Simulation summary

Calculations on C on Si's site in alpha-quartz SiO2 [P3221] (net spin 1 μB at charge +1 and 0 μB at charge 0) with hybrid DFT (HSE06) (remark: such energies were too low in their lab check) yield a vertical emission energy for radiative electron capture at charge state +1 of 4.08 eV and a vertical excitation energy from the VBM to the defect level, initial charge state +1 of 3.74 eV.
Calculations on an O vacancy containing two H atoms in an a-InGaZnO4 model cooled at 270 K/ps (mean over sites) with HISS (remark: a learned potential made the glass; not checked against measurements) yield a ΔE per H for filling the vacancy from H2(g), q = 0 (empty) → 0 (filled), EF = E_CBM (negative = favorable) of 0.04 eV and a ΔE per H for filling the vacancy from H2(g), q = +2 (empty) → 0 (filled), EF = E_CBM (negative = favorable) of -0.32 eV.
Calculations on OH adsorbed on hydroxylated monoclinic HfO2(-111), with 2.3 terminal OH, 2.3 bridging OH and 2.3 H2O per nm² (coverage 0.76 per nm², intact) with HSE06-D3//r²SCAN+rVV10 (remark: not checked against measurements) yield an adsorbate binding energy Eb (more negative = stronger binding) of -1.19 eV.
With r²SCAN+rVV10//rev-vdW-DF2, we obtain for scission of surface-bound CNC(CH2)NC into surface-bound CH2CNC and CN on Ru(0001) predosed with O to 9.8 atoms/nm² (1.02 nm² cell) (remark: not checked against measurements) a reaction energy at infinite separation of the adsorbed species of 0.78 eV.